[r²SCAN + T-matrix and Boltzmann transport] c-Si, K_Si defect, neutral, 1 unpaired electron, K relaxed off the site, 1e20 defects/cm³ (remark: this method missed its lab check; leaves out scattering by the defect's spin or reorientation; rough, as an atom is too loosely held to be harmonic): lattice thermal conductivity at 300 K with a boundary scattering length of 20 nm = 11.5 W/(m·K), lattice thermal conductivity at 300 K with a boundary scattering length of 100 nm = 19.0 W/(m·K), lattice thermal conductivity at 300 K with a boundary scattering length of 1000 nm = 25.7 W/(m·K)
[B3LYP-D4/C-PCM] the transition state in the aqueous cleavage of the Si-Si bond of SiH2(SiH3)-SiH3 (a cluster model of silicon) by water, 2 further explicit waters, in pure water, direct path with no adduct; at this point: Si-O forms, Si-Si breaks and H transfer: interatomic distance r(Si-Si) for the bond to the departing group = 2.937 Å, unsigned wavenumber of the imaginary mode = 106 cm^-1, Si-O distance (forming bond) = 1.724 Å, forming bond–leaving group bond angle = 83 deg
[ωB97M-V/SMD//B3LYP-D4] Si-F hydrolysis of Si(SiH3)3-F by H2O (halogen-etched Si cluster model, aqueous), 6 further explicit waters, in pure water, associative path (remark: this method missed its lab check; rough, as its top isn't a saddle): electronic part (gas phase) of the Gibbs activation barrier at 25 °C = 37.4 kJ/mol, continuum solvation component of the Gibbs free energy barrier at 25 °C = -38.7 kJ/mol, ΔZPE‡ at 25 °C = 6.8 kJ/mol
[DFT (r2SCAN)] amorphous Ta2O5 film with TiN(001) top and bottom electrodes and 5.2 × 10¹⁴ cm⁻² of extra oxygen, O atom (bonded to 2 Ta at 1.87 to 1.92 Å with an angle of 157°; 3.4 Å from the defect's centre; 5.2 Å into the amorphous Ta2O5 from the electrode's outer plane) at N on O's site (2.0 Å into the amorphous Ta2O5 from the electrode's outer plane) in a stack (remark: one small model of the interface): ground-state net Bader charge on the oxygen atom = -1.18 e, occupancy gain of the atom carrying the core hole (states within about ±1 eV of EF) = 0.00
[HSE06 on r²SCAN+rVV10 geometries] 16-formula-unit anatase TiO2 cell containing 1 substitutional Sc_Ti and 1 interstitial Li_i, lowest arrangement found, stress-free, space group Pmm2 (remark: not checked against measurements): calculated bandgap = 3.61 eV
[DFT (r2SCAN)] TiSi2 (P6222, #180), C40 structure, in tension along [10-10], other stresses relaxed: volume change at 1% tensile strain = 0.8 %, volume change at 2.5% tensile strain = 1.9 %, volume change at 5% tensile strain = 3.9 %, volume change at 7.5% tensile strain = 5.8 %, volume change at 10% tensile strain = 7.6 %, volume change at 12.5% tensile strain = 9.4 %
[DFT (r2SCAN)] 2H-AlN, Sc_Al–Be_Al complex, charge +1, C1 symmetry, atom: the defect's Be, with 3 N as neighbours (remark: a nearby empty level may soften the modes too much): on-site force constant along the stiffest axis (all other atoms fixed) = 12.2 eV/Å², self-force constant along the middle principal axis with the rest of the lattice frozen = 11.1 eV/Å², smallest eigenvalue of the on-site force-constant matrix with all other atoms held fixed = 5.39 eV/Å²
[rev-vdW-DF2] SiH3CH3* → CH3* + SiH3* on CoSi2(111) with Si termination and a CH2CHCH2 precoverage of 6.3 per nm², 1.12 nm² cell (remark: this method missed its lab check on clean surfaces' barriers; the surface itself rearranges; the layer rearranges into a higher form than its reference, and a lower one may exist; the barrier may be too high, as the path starts above the reactants' lowest state; a structure isn't fully relaxed; the search may have missed a lower arrangement of the layer; the barrier may be too low, as DFT didn't follow the whole path): ETS − E(separately adsorbed products) = 2.34 eV
[HSE06 on r²SCAN geometries] amorphous mixed oxide of indium, gallium and zinc in the atomic proportions 1:3:2, O atom (bonded to 2 In, 1 Ga and 1 Zn; 3.53 Å from the defect) at an O vacancy (charge +2; the missing O was bonded to 2 In and 1 Ga; nearest metals In at 2.2 Å, Ga at 2.8 Å, In at 3.0 Å, Zn at 3.2 Å and Ga at 3.3 Å) (remark: such values missed their lab check; a learned potential made the glass): ¹⁷O C_Q = -3.43 MHz
[DD-r²SCAN] bixbyite In2O3, N_i defect, net spin 2 μB at charge +1 and 1 μB at charge 0: mass-weighted atomic displacement between the relaxed +1 and 0 charge states = 2.60 amu^½ Å, maximum displacement of any atom between the q = +1 and q = 0 geometries = 0.14 Å
[hybrid DFT (HSE06)] ordered In0.25Al0.75P (P-43m, #215), K_i defect, an ordered alloy: r_min(K–Al), charge state q = +1 = 2.68 Å
[DFT-PBEsol] ZnS in the flat-layer P6_3/mmc-type hexagonal structure (planarity imposed), 41.7% of cation sites occupied by Cd, stress-free, one quasi-random Zn28Cd20S48 cell (remark: the same calculation in HSE06 missed its lab check): calculated bandgap (counting any defect levels) = 1.34 eV
[HSE06 on r²SCAN+rVV10 geometries] HfS2 (P-3m1) with 5.56% of the S sites occupied by Br (1.7×10²¹ cm⁻³), bulk layered crystal, periodic array of neutral dopants, at the undoped r2SCAN+rVV10 lattice, no spin-orbit coupling (remark: not checked against measurements): n/ND = 1, calculated host Eg without dopants = 1.851 eV
[r²SCAN+rVV10//rev-vdW-DF2] Al(CH3)3 adsorbate on the Al/Ni-terminated NiAl(110) surface carrying 3.0 C2H5C5H4 per nm², 1.64 nm² cell (remark: the same calculation in rev-vdW-DF2 missed its lab check on clean surfaces; it may split as it lands; the clean surface's cell may differ in width; it binds differently on the clean surface): change in adsorbate binding energy from the clean surface (positive = weakened, negative = strengthened) = 0.12 eV
[DFT-PBEsol] hydroxylated α-cristobalite SiO2(101) (single silanols, 4.9 OH/nm²), band of the rock of CH3 bonded to Si (mixed with the antisymmetric Si-C stretch of CH3 bonded to Si; the 2nd highest in wavenumber of 3 such; 2 modes per cell) at the reacting site before the step O-SiMe3* + GaMe3 → O-GaMe2* + SiMe4 (earlier: SiMe3(NMe2) binds at O-H and loses NMe2 as HNMe2), 1.6 nm² cell (remark: such values missed their lab check in r2SCAN+rVV10): ω_harm (intensity-weighted mean) = 740 cm^-1
[r²SCAN ΔSCF on r²SCAN+rVV10 geometries] hydroxyl-terminated wurtzite ZnO(0001) with bridging OH at a surface density of 5.6 nm⁻², surface O atom (bonded to Zn, and to Zn of the adsorbate; accepting an H bond from O; 0.7 Å above the adsorbate-free surface's top heavy atom) beside the adsorbed product of the step O-ZnEt* + H2O2 → O-Zn(OEt)* + H2O (earlier: ZnEt2 binds at O-H and loses Et as C2H6), coverage 0.92 per nm² (remark: its lab check passed, but had no case like this; the slab has an unscreened polarization field; the slab's own field lowers the top's lines by roughly 0.2 eV against the substrate's; the product may have lower forms): O 1s BE (vs. E_vac of the adsorbate-free surface, one-point calibration to experiment) = 531.60 eV, XPS chemical shift of O 1s from the substrate component = -1.68 eV, O 1s initial-state shift vs. the substrate line = -1.71 eV
[RPBE on r²SCAN geometries] IrSi (Pnma, #62), Ag impurity, rich limits set by the pure elements or spontaneous vacancies, ignoring other compounds (remark: the same calculation in r2SCAN missed its lab check; this route is in doubt): equilibrium activation energy for diffusion by the Ir vacancy mechanism, relative to its most stable site (Ir-rich limit) = 4.52 eV, equilibrium Ea for Ir-vacancy-assisted diffusion from the ground-state site, Si-rich = 3.19 eV
[ωB97M-V/SMD//B3LYP-D4] aqueous cleavage of the Si-Si bond of SiH(OSiH3)2-SiH3 (a cluster model of silicon's native oxide) by F⁻ with NH4⁺, 3 further explicit waters, etchant at 1 mol/L, its parts already together, associative path (remark: this method missed its lab check): electronic energy of the post-reaction complex with respect to the separated reactants = -160.9 kJ/mol
[TASK on r²SCAN geometries] CdTe (F-43m) with Cl on 1.56% of the Te sites (2.3×10²⁰ cm⁻³), periodic array of neutral dopants, at the undoped r2SCAN+rVV10 lattice, no spin-orbit coupling (remark: the same calculation in HSE06 missed its lab check): calculated change in Eg with doping (host-like valence edge to host-like conduction edge) = -0.060 eV
[r²SCAN-D4//ωB97X-D3(BJ)] reactant complex of the gas-phase ligand exchange Cu(acac)2 + BCl3 → Cu(acac)Cl + BCl2OC(CH3)(CHC(CH3)(O)), doublet; acac: acetylacetonate (remark: not checked against measurements): relative enthalpy at 298 K (vs. separated reactants) = -59.3 kJ/mol
[DFT (r2SCAN)] amorphous In-Ga-Zn oxide (In:Ga:Zn = 5:1:6), hydroxyl's H at an O vacancy holding two H (charge +2) (remark: such values missed their lab check, which had only other elements; a learned potential made the glass; some sites include a lasting rearrangement of the glass): mean magnitude of the ²H quadrupolar coupling constant C_Q over 7 sites = 0.200 MHz, lowest absolute value of C_Q(²H) across 7 sites = 0.113 MHz, maximum magnitude of the ²H quadrupolar coupling constant C_Q over 7 sites = 0.283 MHz, variability (1 SD) in the magnitude of the ²H QCC (C_Q) across 7 sites = 0.063 MHz
[DFT (r2SCAN)] (Sr, Ge) co-doped layered hexagonal AlN with 8.33% Sr and 8.33% Ge on the cation sites, layers held flat, stress-free, one quasi-random Al40Sr4Ge4N48 cell (remark: not checked against measurements): total energy difference with respect to the wurtzite phase = 331.5 meV per formula unit
[hybrid DFT (HSE06)] β-SiC, Ag_Si defect, 3C polytype, charge -2, spin 1/2, about C3v symmetry, nucleus: C with 3 Si at 1.80 to 1.81 Å and 1 Ag at 2.15 Å, 3.51 Å from the atom with the most spin, mean of 3 alike: smallest-magnitude principal value of the ¹³C hyperfine tensor = -0.24 MHz, intermediate-magnitude principal value of the ¹³C hyperfine tensor = -0.81 MHz, principal ¹³C hyperfine coupling constant of largest magnitude = 15.0 MHz, core-polarization correction to the ¹³C Fermi-contact hyperfine coupling = -5.65 MHz
[rev-vdW-DF2] CHOH adsorbed on the Ru(10-15) surface precovered with 8.9 × 10^14 CO/cm², 1.35 nm² cell (remark: this method missed its lab check on clean surfaces; the search may have missed a lower arrangement of the layer): energy of formation from CH4(g), H2O(g) and H2(g) = 1.27 eV, change in adsorbate binding energy from the clean surface (positive = weakened, negative = strengthened) = 0.42 eV
[transition-state theory with Eckart tunneling on PBE0-D3(BJ)//ωB97X-D3(BJ)] gas-phase reaction TaI5 + CH3CH2OH → Ta(CH3CH2O)I4 + HI (remark: the same calculation in ωB97M-V missed its lab check on rates): base-10 logarithm of the limiting high-pressure rate constant k∞ in cm³ molecule⁻¹ s⁻¹ at 100 °C = -13.7, base-10 logarithm of the limiting high-pressure rate constant k∞ in cm³ molecule⁻¹ s⁻¹ at 200 °C = -14.0, base-10 logarithm of the limiting high-pressure rate constant k∞ in cm³ molecule⁻¹ s⁻¹ at 300 °C = -14.1, base-10 logarithm of the limiting high-pressure rate constant k∞ in cm³ molecule⁻¹ s⁻¹ at 400 °C = -14.2
[HSE06 ΔSCF on r²SCAN geometries] zircon-type HfSiO4, Va_Si–P_Si complex, charge -3, atom: O with 1 P at 1.54 Å and 2 Hf at 2.19 to 2.40 Å, 1.5 Å from the defect (remark: such values missed their lab check): O 1s BE shift vs. pristine crystal = 0.50 eV
[PBEsol on r²SCAN+rVV10 geometries] T-phase (P42/nmc) Hf0.5Zr0.5O2 (101) film with 6 layers of metal ions and vacuum on both sides, indexed on a 3.6 × 3.6 × 5.2 Å cell, Hf and Zr in alternate planes, 1×2 cell, bare, doped with 1 Si for Hf per 90 Å² cell, dopants in the outermost cation layer at the face with the lower vacuum level before doping (remark: the same calculation in r2SCAN+rVV10 missed its lab check): silicon segregation energy ΔE_seg (zero at the film center, negative = more stable) = -0.145 eV per Si
[HSE06 on r²SCAN geometries] non-crystalline InGaZnO4 formed by cooling at 3 kelvin per picosecond, O atom (bonded to 1 In, 1 Ga and 2 Zn; 3.63 Å from the defect) at an O vacancy holding one H (charge -1; as H on metal; the missing O was bonded to 1 In, 1 Ga and 1 Zn; nearest metals Zn at 1.7 Å, In at 2.0 Å, Ga at 2.6 Å, Ga at 3.4 Å and Ga at 3.6 Å) (remark: such values missed their lab check; a learned potential made the glass; metals trap two of the electrons, and in HSE06 such forms are almost never as stable as charge +1): ¹⁷O C_Q = 2.12 MHz
[HSE06+D3(BJ)//r²SCAN+rVV10] a 4-atom Fe cluster on bare GaAs(110), lowest form found, unreacted with the surface (remark: the same calculation in r2SCAN+rVV10 missed its lab check; an atom lies within the surface; rests on an intact structure that is metastable against reacting with the surface): cluster binding energy per atom vs. separated adatoms on the surface (positive = bound) = 0.49 eV, cohesive energy per atom of the adsorbed cluster, including its bonding to the surface, vs. free atoms (positive = bound) = 2.45 eV, ΔE of fission into supported clusters of size 2 and 2 = 0.98 eV
[DFT (r2SCAN)] NbSi2 (P6222, #180), La diffusion via vacancies, on Si's site, paired with a vacancy of Si: Bader charge on La at the saddle point = 0.67 e, μ(La) at the transition state = 0 μB, V_rel (saddle point) = 16.5 Å³, d_min(La-Nb) at the TS = 2.73 Å, d_min(La-Si) at the TS = 2.78 Å
[CCSD(T)//ωB97X-D3(BJ)] the gas-phase ligand exchange HfH2(CH3O)2 + SiH4 → HfH3(CH3O) + SiH3OCH3 (remark: not checked against measurements; the saddle lies below the separated products; its basis overbinds saddles with such heavy atoms, so the barrier is probably too low): singlet TS enthalpy relative to isolated reactants (T = 298 K) = 56.2 kJ/mol
[LDA on r²SCAN+rVV10 geometries] antipolar o-Hf0.5Zr0.5O2 (001) film (Pbca, freestanding, 6 cation layers thick), indexed on a 10.0 × 5.2 × 5.1 Å cell, Hf and Zr in alternate planes, with 2 × (O replaced by 2 F) on each face per 53 Å² cell (remark: not checked against measurements): surface formation energy (mean of both faces, relative to the crystal and free HF and H2O at 0 K) = 0.11 J m⁻², E_form referenced to monoclinic P21/c bulk and free molecular HF and H2O at 0 K = 56.1 meV per cation, relative energy of the parent bulk polymorph, referenced to bulk monoclinic P21/c = 27.2 meV per cation, absolute vacuum-level difference between the two surfaces = 0.01 eV